KPF6 (space group R-3), +5.4% shear strain between [0001] and [11-20] | optB88-vdW | calculated energy gap 7.57 eV
YLuAl2O6 (space group P4/mmm), on the lattice of LaLuAl2O6 | r²SCAN0 | calculated energy gap 5.55 eV
Zr2NiS4 (space group Cm), -3% uniaxial strain along [010] | GFN1-xTB (tight binding) (remark: doubtful: it relaxed to a cell whose proportions differ from the given one's by over 8%) | calculated energy gap 0.29 eV
TiMoTaC3 (space group P3m1), at 12 GPa | r2SCAN | calculated energy gap 0.00 eV
Sc2V2AsP3O16 (space group Cm), spins alternating (001) planes | r²SCAN0 | calculated energy gap 4.75 eV
TaNi2Si2 (space group I4/mmm) | PBEsol+DMFT | calculated energy gap 0.00 eV
ordered AgInS0.5Te1.5 (space group C2), at 3 GPa | HSEsol | calculated energy gap 1.08 eV
CuAg3Zn2Si2S8 (space group P1) | B1WC | calculated energy gap 2.43 eV
MnPt2Al (space group Cmmm), +3% biaxial strain in the (010) plane, other dimensions held | PBEsol+DMFT (remark: not the ground state) | calculated energy gap 0.00 eV
MnCuCo4Sn2 (space group P4/mmm), +1.5% biaxial strain in the (001) plane | PBEsol+DMFT | calculated energy gap 0.00 eV
Sc3P2Bi (space group P6_3/mmc) | HSE06 | calculated energy gap 0.00 eV
Sr2HgSn (space group P4/mmm), P4/mmm order with 33% unlike pairs | PBEsol | calculated energy gap 0.00 eV
CrInF6 (space group R-3) | QSGW | calculated energy gap 9.31 eV
MgBeZn4S6 (space group Cm), -2% uniaxial strain along [100] | GW (G0W0@HSE06) | calculated energy gap 4.46 eV
α-TeO2 (space group P41212), +2% biaxial strain in the (001) plane | DD-RSH-CAM | calculated energy gap 4.57 eV; vs lab value: unstrained TeO2 (α, P41212): optical gap 3.75 eV
VNi7 (space group Fm-3m), +3% biaxial strain in the (001) plane, other dimensions held | LDA | calculated energy gap 0.00 eV